Computed values

crystal & symmetry & system & functional & formation energy [eV] \\
\hline
hexagonal Ta₆CrAlC₄ & #187 & Vac_Cr⁰ center, 48-atom host supercell, chemical potentials taken from the elemental phases & r²SCAN & 0.3 \\